First-principles data

We ran HSE06 ΔSCF on r2SCAN geometries on an O atom (neighbours Ga at 1.81 Å (which has 4 O), Ga at 1.84 Å (4 O), In at 2.21 Å (6 O); H at 2.24 Å; 2.24 Å from the defect) at an O vacancy holding two H (charge 0; as two H on metals; the missing O was bonded to 2 In and 1 Zn; nearest metals In at 2.0 Å, In at 2.1 Å, Zn at 2.2 Å, Ga at 2.9 Å and Zn at 3.3 Å) in amorphous InGaZnO4 (cooled at 3 K/ps) (remark: not checked against measurements; a learned potential made the glass) and found that its O 1s XPS binding energy shift vs. the mean over O atoms in the defect-free film is -0.06 eV.